Task: estimate the r2SCAN with a full core hole result for an O atom (of a hydroxyl; neighbours Zn at 1.99 Å (which has 4 O), Zn at 2.04 Å (4 O), Zn at 2.16 Å (5 O); H at 1.024 Å; 1.02 Å from the defect) at interstitial H (charge +1; as a hydroxyl; nearest metals Zn at 2.2 Å, Zn at 2.4 Å, Zn at 2.5 Å, Zn at 2.6 Å and Zn at 3.0 Å) in amorphous ternary oxide containing indium and zinc in a mole ratio of 1 to 5 (spectrum broadened by 1 eV, photon energies calibrated using the experimental ZnO peak) (remark: such values missed their lab check; a learned potential made the glass; includes a lasting rearrangement of the glass).
Answer: oxygen K-edge photoabsorption onset (defined by σ reaching 0.25 Mb) 533.17 eV, center of gravity of the O K-edge absorption from 528 to 548 eV 539.57 eV, oxygen K-edge absorption peak energy (1st of 2 peaks) 535.1 eV and E_peak (O K-edge XAS, 2nd of 2 peaks) 539.8 eV

Q: What does r2SCAN with half a core hole give for an O atom (of a hydroxyl; neighbours Ga at 1.90 Å (which has 4 O), In at 2.27 Å (6 O), In at 2.35 Å (6 O); H at 0.972 Å; 0.97 Å from the defect) at interstitial H (charge +1; as a hydroxyl; nearest metals Ga at 2.3 Å, In at 2.6 Å, Ga at 2.7 Å, In at 2.9 Å and In at 2.9 Å) in amorphous ternary oxide containing indium and gallium in a mole ratio of 1 to 5 (spectrum broadened by 1 eV, photon energies calibrated using the experimental ZnO peak) (remark: such values missed their lab check; a learned potential made the glass)?
A: The oxygen K-edge photoabsorption onset (defined by σ reaching 0.25 Mb) is 534.22 eV, the center of gravity of the O K-edge absorption from 528 to 548 eV is 540.35 eV, the oxygen K-edge absorption peak energy (1st of 4 peaks) is 537.7 eV, the E_peak (O K-edge XAS, 2nd of 4 peaks) is 539.5 eV, the photon energy at the 3rd of 4 O K-edge absorption maxima is 541.5 eV and the O K-edge XANES peak energy (peak 4 of 4) is 545.9 eV.

Q: What does r2SCAN with a full core hole give for an O atom (neighbours Zn at 1.95 Å (which has 4 O), Zn at 1.99 Å (4 O), Zn at 2.01 Å (4 O), Zn at 2.11 Å (4 O)) in In-Ga-Zn oxide (amorphous, 1:3:6 metal atomic ratio) (melt-quench model no. 6, without defects, 1 eV smearing, energy calibration from the experimental ZnO peak position) (remark: such values missed their lab check; a learned potential made the glass)?
A: The oxygen K-edge photoabsorption onset (defined by σ reaching 0.25 Mb) is 532.08 eV, the center of gravity of the O K-edge absorption from 528 to 548 eV is 538.48 eV, the oxygen K-edge absorption peak energy (1st of 5 peaks) is 534.4 eV, the E_peak (O K-edge XAS, 2nd of 5 peaks) is 536.8 eV, the photon energy at the 3rd of 5 O K-edge absorption maxima is 540.4 eV and the O K-edge XANES peak energy (peak 4 of 5) is 542.5 eV.

Q: What does r2SCAN with half a core hole give for an O atom (neighbours Ga at 1.79 Å (which has 4 O), Ga at 1.82 Å (4 O), Zn at 2.10 Å (5 O); 3.01 Å from the defect) at an O vacancy (charge +2; the missing O was bonded to 3 Ga; nearest metals Ga at 2.0 Å, Ga at 2.5 Å, Ga at 3.1 Å, Ga at 3.5 Å and Ga at 3.5 Å) in amorphous ternary oxide containing gallium and zinc in a mole ratio of 2 to 1 (spectrum broadened by 1 eV, photon energies calibrated using the experimental ZnO peak) (remark: such values missed their lab check; a learned potential made the glass)?
A: The oxygen K-edge photoabsorption onset (defined by σ reaching 0.25 Mb) is 532.42 eV, the center of gravity of the O K-edge absorption from 528 to 548 eV is 539.09 eV, the oxygen K-edge absorption peak energy (1st of 3 peaks) is 535.8 eV, the E_peak (O K-edge XAS, 2nd of 3 peaks) is 539.5 eV and the photon energy at the 3rd of 3 O K-edge absorption maxima is 544.8 eV.

Task: estimate the LAK with a full core hole on r2SCAN geometries result for an O atom (neighbours Zn at 1.99 Å (which has 4 O), In at 2.15 Å (6 O), In at 2.19 Å (5 O), Zn at 2.23 Å (5 O)) in In-Ga-Zn oxide (amorphous, 2:1:3 metal atomic ratio) (melt-quench model no. 5, without defects, 1 eV smearing, energy calibration from the experimental ZnO peak position) (remark: such values missed their lab check; a learned potential made the glass).
Answer: oxygen K-edge photoabsorption onset (defined by σ reaching 0.25 Mb) 531.50 eV, center of gravity of the O K-edge absorption from 528 to 548 eV 538.07 eV, oxygen K-edge absorption peak energy (1st of 3 peaks) 533.2 eV, E_peak (O K-edge XAS, 2nd of 3 peaks) 537.5 eV and photon energy at the 3rd of 3 O K-edge absorption maxima 545.7 eV

Task: estimate the r2SCAN with a full core hole result for an O atom (neighbours Ga at 1.88 Å (which has 5 O), Zn at 1.96 Å (5 O), Zn at 2.00 Å (4 O), Zn at 2.13 Å (5 O)) in amorphous Ga-Zn oxide (Ga:Zn = 1:1) (defect-free, quenched sample 3, 1 eV broadening, energy scale calibrated to ZnO's measured peak) (remark: such values missed their lab check; a learned potential made the glass).
Answer: oxygen K-edge photoabsorption onset (defined by σ reaching 0.25 Mb) 532.35 eV, center of gravity of the O K-edge absorption from 528 to 548 eV 538.93 eV, oxygen K-edge absorption peak energy (1st of 2 peaks) 534.5 eV and E_peak (O K-edge XAS, 2nd of 2 peaks) 540.1 eV

Task: estimate the r2SCAN with half a core hole result for an O atom (neighbours Ga at 1.89 Å (which has 5 O), Zn at 2.05 Å (4 O), Zn at 2.10 Å (5 O), In at 2.19 Å (4 O)) in a-InGaZnO₄ cooled at a rate of 3 × 10¹² K/s (melt-quench model no. 7, without defects, 1 eV smearing, energy calibration from the experimental ZnO peak position) (remark: such values missed their lab check; a learned potential made the glass).
Answer: oxygen K-edge photoabsorption onset (defined by σ reaching 0.25 Mb) 531.45 eV, center of gravity of the O K-edge absorption from 528 to 548 eV 538.80 eV, oxygen K-edge absorption peak energy (1st of 3 peaks) 535.0 eV, E_peak (O K-edge XAS, 2nd of 3 peaks) 536.8 eV and photon energy at the 3rd of 3 O K-edge absorption maxima 542.5 eV

Q: What does r2SCAN with a full core hole give for an O atom (of a hydroxyl; neighbours In at 2.13 Å (which has 6 O), In at 2.16 Å (6 O); H at 0.992 Å; 0.99 Å from the defect) at interstitial H (charge +1; as a hydroxyl; nearest metals In at 2.6 Å, In at 2.7 Å, In at 3.0 Å, In at 3.1 Å and In at 3.1 Å) in amorphous ternary oxide containing indium and zinc in a mole ratio of 2 to 1 (spectrum broadened by 1 eV, photon energies calibrated using the experimental ZnO peak) (remark: such values missed their lab check; a learned potential made the glass; includes a lasting rearrangement of the glass)?
A: The oxygen K-edge photoabsorption onset (defined by σ reaching 0.25 Mb) is 532.77 eV, the center of gravity of the O K-edge absorption from 528 to 548 eV is 539.38 eV, the oxygen K-edge absorption peak energy (1st of 2 peaks) is 534.3 eV and the E_peak (O K-edge XAS, 2nd of 2 peaks) is 539.3 eV.